At the ωB97M-V//ωB97X-D3(BJ) level, the gas-phase dissociation Ga(NHMe) → Ga + NHMe (remark: not checked against measurements) shows a 0 K bond dissociation energy of 3.31 eV.

At the ωB97M-V//ωB97X-D3(BJ) level, the gas-phase dissociation Me2SO2 → CH3SO2CH2 + H (parent molecule: dimethyl sulfone) (remark: not checked against measurements) shows a 0 K bond dissociation energy of 4.45 eV.

According to r2SCAN-D4//ωB97X-D3(BJ), the gas-phase dissociation Mo(PhEt)(CO)3 → Mo(CO)3 + PhEt (PhEt: ethylbenzene) (remark: not checked against measurements) has a 0 K bond dissociation energy of 2.63 eV.

At the ωB97M-V//ωB97X-D3(BJ) level, the gas-phase dissociation Ga(SiMe3)Cl2 → Ga(SiMe3)Cl + Cl (remark: not checked against measurements) shows a 0 K bond dissociation energy of 4.33 eV.

At the ωB97M-V//ωB97X-D3(BJ) level, the gas-phase dissociation SiMe3(vinyl) → SiMe2(vinyl) + CH3 (remark: not checked against measurements) shows a 0 K bond dissociation energy of 3.94 eV.

According to r2SCAN-D4//ωB97X-D3(BJ), the gas-phase dissociation Zn(MeCp) → Zn + MeCp (remark: not checked against measurements) has a 0 K bond dissociation energy of 0.64 eV.

At the ωB97M-V//ωB97X-D3(BJ) level, the gas-phase dissociation Al(vinyl)Cl → AlCl + C2H3 (remark: not checked against measurements) shows a 0 K bond dissociation energy of 1.64 eV.

At the r2SCAN-D4//ωB97X-D3(BJ) level, the gas-phase dissociation Ni(EtCp) → Ni + EtCp (remark: not checked against measurements; an electronic state is unsure) shows a 0 K bond dissociation energy of 2.64 eV.

According to PBE0-D3(BJ)//ωB97X-D3(BJ), the gas-phase dissociation SiCl2(NHMe2) → SiCl(NHMe2) + Cl (remark: not checked against measurements) has a 0 K bond dissociation energy of 4.39 eV.

According to PBE0-D3(BJ)//ωB97X-D3(BJ), the dissociation of gaseous CoBr(CO)$_{2}$ into CoBr(CO) and CO (remark: not checked against measurements) has a 0 K bond dissociation energy of 1.02 eV.

At the ωB97M-V//ωB97X-D3(BJ) level, the dissociation of gaseous ZnH(CF$_{3}$) into ZnH and CF$_{3}$ (remark: not checked against measurements) shows a 0 K bond dissociation energy of 3.22 eV.

At the CCSD(T)//ωB97X-D3(BJ) level, the gas-phase dissociation AlMe3(AsH3) → AlMe2(AsH3) + CH3 (remark: not checked against measurements) shows a 0 K bond dissociation energy of 3.56 eV.

According to ωB97M-V//ωB97X-D3(BJ), the gas-phase dissociation GaMeF → GaF + CH3 (remark: not checked against measurements) has a 0 K bond dissociation energy of 0.68 eV.

According to PBE0-D3(BJ)//ωB97X-D3(BJ), the gas-phase dissociation Hhfac → CF3C(O)CHC(CF2)OH + F (parent molecule: hexafluoroacetylacetone (enol)) (remark: not checked against measurements) has a 0 K bond dissociation energy of 4.59 eV.

At the CCSD(T)//ωB97X-D3(BJ) level, homolytic cleavage of the Pd–H bond in gaseous PdH (remark: not checked against measurements) shows a 0 K bond dissociation energy of 2.34 eV.

At the CCSD(T)//ωB97X-D3(BJ) level, cleavage of the YCl$_{2}$–Cl bond in gas-phase YCl$_{3}$ (remark: not checked against measurements) shows a 0 K bond dissociation energy of 5.30 eV.

According to PBE0-D3(BJ)//ωB97X-D3(BJ), cleavage of the YCl$_{2}$(PH$_{3}$)–Cl bond in gas-phase YCl$_{3}$(PH$_{3}$) (remark: not checked against measurements) has a 0 K bond dissociation energy of 5.58 eV.

At the B2GP-PLYP-D3(BJ)//ωB97X-D3(BJ) level, cleavage of the TaFCl$_{2}$–F bond in gas-phase TaF$_{2}$Cl$_{2}$ (remark: not checked against measurements; a ground state's spin is unsure) shows a 0 K bond dissociation energy of 5.85 eV.

According to r2SCAN-D4//ωB97X-D3(BJ), the gas-phase dissociation BCl(NMe2)2 → BCl(NMe2) + NMe2 (remark: not checked against measurements) has a 0 K bond dissociation energy of 4.35 eV.

At the PBE0-D3(BJ)//ωB97X-D3(BJ) level, the gas-phase dissociation Mo(NtBu)2F2 → Mo(NtBu)2F + F (remark: not checked against measurements) shows a 0 K bond dissociation energy of 5.36 eV.

At the B2GP-PLYP-D3(BJ)//ωB97X-D3(BJ) level, the gas-phase dissociation HNEt2 → CH3CHNHCH2CH3 + H (parent molecule: diethylamine) (remark: not checked against measurements) shows a 0 K bond dissociation energy of 3.78 eV.

According to PBE0-D3(BJ)//ωB97X-D3(BJ), the gas-phase dissociation cyclohexene → C6H9 (SMILES [CH]1C=CCCC1) + H (remark: not checked against measurements) has a 0 K bond dissociation energy of 3.34 eV.

At the CCSD(T)//ωB97X-D3(BJ) level, the gas-phase dissociation Hdmpd → CH3C(CH)CH3 + CH3CCH2 (parent molecule: 2,4-dimethyl-1,3-pentadiene) (remark: not checked against measurements) shows a 0 K bond dissociation energy of 4.73 eV.

According to r2SCAN-D4//ωB97X-D3(BJ), the gas-phase dissociation HfCp2(OMe) → HfCp2 + OCH3 (remark: not checked against measurements; a ground state's spin is unsure) has a 0 K bond dissociation energy of 4.87 eV.

According to r2SCAN-D4//ωB97X-D3(BJ), cleavage of the AlH–F bond in gas-phase AlHF (remark: not checked against measurements) has a 0 K bond dissociation energy of 5.56 eV.

At the CCSD(T)//ωB97X-D3(BJ) level, the gas-phase dissociation LaCl2(SH) → LaCl2 + SH (remark: not checked against measurements) shows a 0 K bond dissociation energy of 3.97 eV.

At the B2GP-PLYP-D3(BJ)//ωB97X-D3(BJ) level, the gas-phase dissociation MoCl5(NH2) → MoCl4(NH2) + Cl (remark: not checked against measurements) shows a 0 K bond dissociation energy of 1.46 eV.

At the B2GP-PLYP-D3(BJ)//ωB97X-D3(BJ) level, the gas-phase dissociation SiH3(iPr) → SiH2(iPr) + H (remark: not checked against measurements) shows a 0 K bond dissociation energy of 3.84 eV.

At the CCSD(T)//ωB97X-D3(BJ) level, cleavage of the VO$_{2}$–Br bond in gas-phase VO$_{2}$Br (remark: not checked against measurements; some of this molecule's thresholds have a large triples correction) shows a 0 K bond dissociation energy of 3.89 eV.

At the CCSD(T)//ωB97X-D3(BJ) level, the dissociation of gaseous P(NH$_{2}$)$_{3}$ into P(NH$_{2}$)$_{2}$ and NH$_{2}$ (remark: not checked against measurements) shows a 0 K bond dissociation energy of 3.51 eV.

According to ωB97M-V//ωB97X-D3(BJ), the gas-phase dissociation RuCl2(OH) → RuCl2 + OH (remark: not checked against measurements; a ground state's spin is unsure) has a 0 K bond dissociation energy of 2.40 eV.

At the PBE0-D3(BJ)//ωB97X-D3(BJ) level, the gas-phase dissociation Si2H5(NiPr2) → SiH3SiHN(CH(CH3)2)2 + H (parent molecule: (diisopropylamino)disilane) (remark: not checked against measurements) shows a 0 K bond dissociation energy of 3.41 eV.